Calculated properties

PBEsol predicts that carborundum [Fmmm, No. 69] has a lowest optical phonon frequency at Γ (imaginary shown as negative) of 223.8 cm^-1.
PET-OMat-S (machine-learned potential) predicts that Co3LiC [Pm-3m, No. 221] has a lowest optical phonon frequency at Γ (imaginary shown as negative) of 127.5 cm^-1.
PBEsol predicts that PbMgS2 [Pmmn, No. 59] (+2% axial strain along [100] at fixed cross-section) has a lowest optical phonon frequency at Γ (imaginary shown as negative) of -71.06 cm^-1, a relative permittivity εr (electronic contribution, averaged over directions) of 9.547 and a n_avg (long-wavelength limit, mean over directions) of 3.090.
MACE-MPA-0 (machine-learned potential) predicts that Zn4Cd3MgO8 [P3m1, No. 156] has a lowest optical phonon frequency at Γ (imaginary shown as negative) of 52.76 cm^-1.